Calculated properties

r2SCAN predicts that BP(001) contacted by YPt2 has a γ_int of 0.78 J/m².
r2SCAN gives Si(111) contacted by In a γ_int of 0.42 J/m².
r2SCAN gives GaN(0001) contacted by TaNi3 a γ_int of 2.49 J/m².
r2SCAN predicts that 6H-SiC(0001) contacted by WGe2 has a γ_int of 2.09 J/m².